DFT results

monoclinic Cd<sub>2</sub>HgS<sub>3</sub> (space group #8), Se substitutional on S (SeS) (site 2 of 6), 1 in every 18 substituted by HSE06 -> calculated widest gap in the density of states around E<sub>F</sub> 1.501 eV, calculated energy gap between occupied and unoccupied states 1.501 eV
monoclinic NbSn<sub>2</sub>PtTe<sub>7</sub>Se (space group #6) by r²SCAN+D3(BJ) -> ΔE<sub>f</sub> -0.27 eV atom⁻¹
tetragonal ZnAl (space group #129), neutral missing Zn atom (VZn), 32-atom cell, Zn-rich growth conditions by PBEsol -> defect formation energy 0.58 eV
MoNi2 (space group I4/mmm) by vdW-DF3-opt1 -> atomic volume 12.0 Å^3/atom
tetragonal Nb<sub>4</sub>MoGe<sub>3</sub> (space group #140), (101) surface plane, 6.8 Å thick film by PBEsol -> density of electronic states g(E) within roughly 0.2 eV on either side of the Fermi level 0.693 states/eV per atom
beta-Ge3N4 (space group P63/m), (10-10) surface, 13.9 Å film by LAK -> conduction band minimum below the vacuum level 5.15 eV
orthorhombic K<sub>2</sub>Pd<sub>3</sub>Te<sub>4</sub> (space group #69), (110) surface plane, 11.4 Å thick film by PBEsol+SOC -> conduction band minimum below the vacuum level 4.17 eV
MgRh2In (space group Fm-3m), (110) surface, 6.6 Å film by PET-OMAD-S (machine-learned potential) -> E<sub>surf</sub> 1.65 J/m2
orthorhombic MgPd<sub>2</sub> (space group #62) by r2SCAN -> atomic volume 15.3 Å^3/atom
Sc2ZnN (space group Cmcm), (110) surface, 9.3 Å film by HSE06 (remark: doubtful: it includes the strain energy of another functional's geometry) -> E<sub>surf</sub> 1.78 J/m2
RbAlO2 (space group I-42d), (110) surface, 4.0 Å film by WC -> conduction band minimum below the vacuum level 1.66 eV
α-MoO<sub>3</sub>, Gd substitutional on Mo (GdMo), Gd doping level: 25% by MVS -> M<sub>tot</sub> per cell 6 μ_B, max. atomic spin moment m<sub>s</sub> 6.760 μ_B